Calculated properties

N interstitial near the amorphous SiO2/amorphous InGaZnO4 interface, 1.8 Å into the amorphous InGaZnO4 from interface 2, bonded to 1 Ga + 2 O at charge +3, bonded to 1 In + 1 O + 1 Si + 1 Zn at charge -1
functional: HSE06
remark: one site in one model
spin-only total magnetic moment of the supercell, charge state 0: 1 μ_B
N–O bond length, the shortest bond of the N atom, in charge state 0: 1.344 Å
IAO charge of the N atom, charge state 0: -0.46 e
largest Hirshfeld-projected spin on any one atom, an N atom, charge state 0: 0.64 μ_B

SiHI3* on tetragonal MoSi2(110) (Mo/Si termination)
functional: optB88-vdW//rev-vdW-DF2
remark: the same calculation in rev-vdW-DF2 missed its lab check; some starts fell apart, so it may be short-lived
adsorption energy E_ads (negative = bound): -3.07 eV
formation energy taking HI(g), SiH4(g) and H2(g) as reference states: -5.14 eV

pristine Si(001)(2×1), reaction SiH3Cl(g) → SiH2Cl* + H* (dissociative adsorption) at facing atoms of two dimer rows (bare Si and bare Si), computational cell spanning 2.36 nm^2
functional: transition-state theory on r²SCAN+rVV10
remark: this method missed its lab check on barriers
log10 k for the surface reaction of the adsorbed reactant (k in s⁻¹, 400 °C): 10.7
log10 k for the surface reaction of the adsorbed reactant (k in s⁻¹, 600 °C): 10.9

surface reaction Al(CH3O)I* → Al(CH3O)* + I* on aluminum-terminated D023-ZrAl3(110)
functional: rev-vdW-DF2
remark: this method missed its lab check
transition-state energy relative to the adsorbed reactant: 0.44 eV

gas-phase dissociation ScCl3(NMe3)⁻ → ScCl2(NMe3)⁻ + Cl
functional: ωB97M-V//ωB97X-D3(BJ)
remark: not checked against measurements; a ground state's spin is unsure
D(0 K): 5.75 eV

interstitial O near the Si2N2O/Si(001) interface, amorphous Si2N2O layer, 4.4 Å away from interface 1, bonded to 2 silicon atom(s) when the charge is 0 and 3 when it is -2
functional: r2SCAN
remark: one site in one model; includes a wider rearrangement of the stack; not converged with the cell's size; the same calculation in HSE06 missed its lab check
U_eff (q = -1): -2.11 eV

Ir(hfac) adsorbed on Ir(100), hfac: hexafluoroacetylacetonate
functional: optB88-vdW//rev-vdW-DF2
remark: the same calculation in rev-vdW-DF2 missed its lab check
formation energy E_f with respect to solid iridium and gaseous H2O, CH4, HF and H2: 8.50 eV

Al(CH3) on Al/Co-terminated CoAl(110) at an initial Al adatom coverage of 14.3 × 10¹⁴ cm⁻², periodic surface cell of 0.91 square nanometres
functional: r²SCAN+rVV10//rev-vdW-DF2
remark: the same calculation in rev-vdW-DF2 missed its lab check on clean surfaces; the slab's lower magnetic state isn't used
ΔEf (vs. Al(s), CH4(g), H2(g)): -0.12 eV
weakening of adsorption relative to the clean surface (positive if weaker): 0.89 eV

amorphous In-Ga mixed oxide with a molar In-to-Ga ratio of 1:2, Ga atom (bonded to 6 O; 3.69 Å from the defect) at an O vacancy holding two H (charge 0; as two H on metals; the missing O was bonded to 3 Ga; nearest metals Ga at 1.9 Å, Ga at 2.3 Å, Ga at 2.4 Å, Ga at 2.9 Å and Ga at 3.0 Å)
functional: r2SCAN
remark: not checked against measurements; a learned potential made the glass; with the core hole its sign may differ
initial-state ΔBE(Ga 1s) vs. the Ga mean in the defect-free film: -0.06 eV
Ga 1s binding energy shift in the initial-state approximation, relative to the same atom without the defect: -0.10 eV

Sc-doped BaTiO3 perovskite with 1 Sc on Ti sites and 1 interstitial hydrogen per 8 f.u., stress-free P1 cell, most stable ordering found, pseudocubic frame with a ≤ b ≤ c
functional: r²SCAN+rVV10
remark: not checked against measurements
a-axis lattice constant: 4.000 Å
unit-cell edge length b: 4.035 Å
c lattice parameter: 4.078 Å
volume per f.u.: 65.81 Å³
mean bridging-anion bond angle between neighbouring octahedra: 172.9 °
largest deviation of α, β or γ from 90°: 0.3 °

orthorhombic NiSi (Pnma), interstitial C diffusion
functional: PBEsol on rescaled r²SCAN geometries
remark: not checked against measurements; one hop wasn't confirmed by a DFT saddle, so a barrier may be higher; reaching this path from the most stable site may cost more
activation energy for migration along [100] neglecting zero-point energy: 0.93 eV
Em along [100] (incl. r2SCAN ZPE): 0.90 eV

1T-HfS2, Pb incorporated on the Hf sublattice (PbHf)
functional: DD-RSH-CAM
remark: spin-orbit coupling matters here, and is left out; a charge may not be stable
(-/2-) CTL above the VBM: 1.14 eV
(-/2-) CTL below the CBM: 0.93 eV

rutile TiO2, Pd incorporated on the Ti sublattice (PdTi), charge -2, spin 1, about D2h symmetry, nucleus: Pd with 6 O at 2.10 to 2.16 Å, part of the defect and with the most spin
functional: PBEsol on HSE06 geometries
remark: transition-metal guests' couplings missed their lab check; the orbital term is left out, and may be large
isotropic ¹⁰⁵Pd hyperfine coupling a: 46.6 MHz
anisotropic hyperfine parameter b for ¹⁰⁵Pd (A∥ = a + 2b): 3.15 MHz

CoSi (P213), randomly placed interstitial C atoms, 6.2 per 100 lattice sites, begun with parallel moments
functional: PBEsol
remark: the interstitials may not be on their most stable site; a cell changed shape, which a film might not allow; not fully relaxed
typical nearest-neighbor distance d(C–C): 2.82 Å
typical interatomic distance from carbon to the closest cobalt atom: 1.89 Å
typical interatomic distance from carbon to the closest silicon atom: 1.89 Å
typical nearest-neighbor distance d(Co–Co): 2.64 Å
typical interatomic distance from cobalt to the closest silicon atom: 2.29 Å
typical nearest-neighbor distance d(Si–Si): 2.65 Å

the reaction CHC* → CH* + C* on Al/Ru-terminated RuAl(110)
functional: RPBE//rev-vdW-DF2
transition-state energy relative to the adsorbed reactant: 1.17 eV

amorphous In-Ga-Zn oxide (In:Ga:Zn = 4:1:1), In atom (bonded to 5 O at 2.06 to 2.33 Å), defect-free, quenched sample 7
functional: r²SCAN with semicore states
remark: such values missed their lab check, which had only other elements; a learned potential made the glass
¹¹⁵In nuclear quadrupole coupling constant (C_Q): -219 MHz

ferroelectric orthorhombic HfO2, Fe interstitial (Fe_i)
functional: r2SCAN
remark: a lower state may be missing
unpaired electron number in the q = -2 state: 0.0
Fe site-projected magnetic moment inside the PAW augmentation sphere, defect charge +5: 2.32 μ_B
Fe site-projected magnetic moment inside the PAW augmentation sphere, defect charge +4: 1.75 μ_B
Fe site-projected magnetic moment inside the PAW augmentation sphere, defect charge +3: 0.95 μ_B
Fe site-projected magnetic moment inside the PAW augmentation sphere, defect charge +1: 2.76 μ_B
Fe site-projected magnetic moment inside the PAW augmentation sphere, defect charge -1: 1.44 μ_B

trigonal Ni2Al3 (P-3m1), B trapped at a vacancy of Al, most stable inequivalent Al site, B with 6 Ni + 6 Al neighbours, including the vacancy formation energy, α-rhombohedral B as reference, Al removed to elemental Al
functional: r2SCAN
remark: not checked against measurements
E_sol (no ZPE): 2.10 eV

Si dangling bond with three O back bonds near the interface of SiO2 on 4H-SiC{0001} polar faces, 4.6 Å into the amorphous SiO2 from interface 1, the Si face, (0001), of 4H-SiC against SiO2, total charge 0, reaction: Si-H + H2S → Si-SH + H2
functional: HISS + transition-state theory with a kT/h prefactor
remark: one path at one site in one model; an end point may not be fully relaxed; not checked against measurements
log10(kf/s⁻¹) with zero-point energy correction at 125 °C: -14.3
log10(kf/s⁻¹) with zero-point energy correction at 400 °C: -2.9

monoclinic ZrO2 (P21/c), Tc on Zr's site, net spin 2 μB at charge -3 and 1 μB at charge -4, in a metastable form at charge -3
functional: HISS
remark: one charge is never the lowest (negative U); one vibration describes it poorly; the host also self-traps holes; such values missed their lab check
free-to-bound emission linewidth at 0 K (hole capture in charge state -4): 0.40 eV

an O vacancy with added 2 H near the interface of amorphous Al2O3 on SnO(001), 2.7 Å into the SnO from interface 1
functional: r²SCAN+rVV10
remark: one site in one model; includes a wider rearrangement of the stack; a lower state of another sort isn't counted; the passivant doesn't stay bonded at the defect; not checked against measurements
binding energy (positive if bound) relative to 2 separate atoms of interstitial H 5.3 Å into the SnO (Fermi level at the VBM of SnO): 1.99 eV
binding energy (positive if bound) relative to 2 separate atoms of interstitial H 5.3 Å into the SnO (Fermi level at mid-gap of SnO): 1.99 eV
binding energy (positive if bound) relative to 2 separate atoms of interstitial H 5.3 Å into the SnO (Fermi level at the CBM of SnO): 1.99 eV

otherwise H-covered InN(0001), reaction Cl* + H* → HCl(g) (recombinative desorption) at two neighbouring top atoms (In-Cl and In-H), H on three top atoms in four, 1.30 nm² cell
functional: RPBE//r²SCAN+rVV10
remark: not checked against measurements
energy of reaction to the separated products: 1.42 eV

GaAs, Ta incorporated on the Ga sublattice (TaGa), net magnetization 0 μB (q = +2), 1 μB (q = +1)
functional: r2SCAN
remark: such values missed their lab check
E(q = +2, Req of q = +1) − E(q = +2, Req of q = +2): 0.10 eV
Huang–Rhys factor for lattice relaxation after the charge-state change +1 → +2, evaluated in charge state +2: 4.7
1D effective phonon energy ħΩ, charge +2, +2/+1 CCD: 20 meV
E(q = +1, Req of q = +2) − E(q = +1, Req of q = +1): 0.10 eV
Huang–Rhys factor for lattice relaxation after the charge-state change +2 → +1, evaluated in charge state +1: 4.6
1D effective phonon energy ħΩ, charge +1, +2/+1 CCD: 20 meV

gas-phase dissociative electron attachment e⁻ + VH(NHMe)3 → VH(NHMe)2⁻ + NHMe
functional: r²SCAN-D4//ωB97X-D3(BJ)
remark: not checked against measurements
thermodynamic threshold (T = 0 K): 2.67 eV